Computed values

IrNi3Cu3Al (space group R3m); PET-OMat-S (machine-learned potential); elastic stiffness coefficient c11: 304.9 GPa; elastic stiffness coefficient c12: 144.5 GPa; elastic stiffness coefficient c13: 97.74 GPa; elastic stiffness coefficient c33: 340.2 GPa; elastic stiffness coefficient c44: 33.38 GPa
RbAgSiBr6 (space group P312); DFT (LDA); elastic stiffness coefficient c11: 34.29 GPa; elastic stiffness coefficient c12: 27.83 GPa; elastic stiffness coefficient c13: 17.71 GPa; elastic stiffness coefficient c33: 16.53 GPa; elastic stiffness coefficient c44: 10.96 GPa
ZrSi5C6 (space group P-4m2); DFT (r2SCAN) (remark: doubtful: the cell is unstable against strain in DFT); elastic stiffness coefficient c11: 457.2 GPa; elastic stiffness coefficient c12: 25.82 GPa; elastic stiffness coefficient c13: 129.0 GPa; elastic stiffness coefficient c33: 371.0 GPa; elastic stiffness coefficient c44: -146.2 GPa
Re2Co3Zn (space group P-3m1); SevenNet-0 (machine-learned potential) (remark: doubtful: this method may have relaxed the cell to another structure than the given one); elastic stiffness coefficient c11: 271.3 GPa; elastic stiffness coefficient c12: 232.5 GPa; elastic stiffness coefficient c13: 138.1 GPa; elastic stiffness coefficient c33: 254.3 GPa; elastic stiffness coefficient c44: 21.41 GPa
KLuO2 (space group R-3m); DFT-PBEsol (remark: doubtful: the cell is unstable against strain in DFT); elastic stiffness coefficient c11: 164.4 GPa; elastic stiffness coefficient c12: 41.83 GPa; elastic stiffness coefficient c13: 23.48 GPa; elastic stiffness coefficient c33: 248.7 GPa; elastic stiffness coefficient c44: -27.79 GPa
Cu2O (space group Fm-3m); hybrid DFT (HSE06) (remark: doubtful: the cell is unstable against strain in DFT); elastic stiffness coefficient c11: 165.6 GPa; elastic stiffness coefficient c12: 102.2 GPa; elastic stiffness coefficient c44: -3.80 GPa
ZnCa2O3 (space group P-3m1), keeping the Ca2CdO3 lattice; DFT-PBEsol; elastic stiffness coefficient c11: 131.5 GPa; elastic stiffness coefficient c12: 92.17 GPa; elastic stiffness coefficient c13: 34.77 GPa; elastic stiffness coefficient c33: 181.4 GPa; elastic stiffness coefficient c44: 21.42 GPa
Ir3Nb2 (space group I4/mmm); PET-OMat-S (machine-learned potential); elastic stiffness coefficient c11: 242.3 GPa; elastic stiffness coefficient c12: 324.6 GPa; elastic stiffness coefficient c13: 159.9 GPa; elastic stiffness coefficient c33: 388.8 GPa; elastic stiffness coefficient c44: 79.24 GPa
IrCo3Ag3Cu (space group P-4m2); PET-OMat-S (machine-learned potential); elastic stiffness coefficient c11: 155.9 GPa; elastic stiffness coefficient c12: 157.2 GPa; elastic stiffness coefficient c13: 138.3 GPa; elastic stiffness coefficient c33: 186.9 GPa; elastic stiffness coefficient c44: 50.43 GPa
Cs2LiRuC6N6 (space group Fm-3m); MACE-MPA-0 (machine-learned potential); elastic stiffness coefficient c11: 61.97 GPa; elastic stiffness coefficient c12: 26.68 GPa; elastic stiffness coefficient c44: -4.14 GPa
ordered FeSn0.5Si0.5 (space group P4/mmm); DFT-PBEsol (remark: doubtful); elastic stiffness coefficient c11: 366.4 GPa; elastic stiffness coefficient c13: 129.9 GPa; elastic stiffness coefficient c33: 294.5 GPa; Poisson's ratio (Voigt–Reuss–Hill average): 0.339; speed of sound (longitudinal, polycrystalline): 5.794 km s⁻¹
SbTlF6 (space group R-3); DFT (r2SCAN); elastic stiffness coefficient c11: 15.58 GPa; elastic stiffness coefficient c12: 9.46 GPa; elastic stiffness coefficient c13: 5.87 GPa; elastic stiffness coefficient c33: 10.02 GPa; elastic stiffness coefficient c44: 4.46 GPa
PtGe (space group P-6m2); DFT-PBEsol (remark: doubtful: the cell is unstable against strain in DFT); elastic stiffness coefficient c11: 71.71 GPa; elastic stiffness coefficient c12: 54.33 GPa; elastic stiffness coefficient c13: 108.3 GPa; elastic stiffness coefficient c33: 316.9 GPa; elastic stiffness coefficient c44: -53.02 GPa
CoPt2AuGe2 (space group P-6m2); MACE-MPA-0 (machine-learned potential); elastic stiffness coefficient c11: 177.2 GPa; elastic stiffness coefficient c12: 214.7 GPa; elastic stiffness coefficient c13: 126.4 GPa; elastic stiffness coefficient c33: 186.6 GPa; elastic stiffness coefficient c44: 6.87 GPa
Ni3FeCo2 (space group P4/mmm); DFT-PBEsol; elastic stiffness coefficient c11: 433.0 GPa; elastic stiffness coefficient c12: 76.48 GPa; elastic stiffness coefficient c13: 170.7 GPa; elastic stiffness coefficient c33: 345.3 GPa; elastic stiffness coefficient c44: 155.0 GPa; Poisson's ratio (Voigt–Reuss–Hill average): 0.287
PbZnS2O8 (space group P-3), on the lattice of BaZnS2O8; MACE-MPA-0 (machine-learned potential); elastic stiffness coefficient c11: 20.49 GPa; elastic stiffness coefficient c12: 50.87 GPa; elastic stiffness coefficient c13: 24.86 GPa; elastic stiffness coefficient c33: 59.14 GPa; elastic stiffness coefficient c44: -91.41 GPa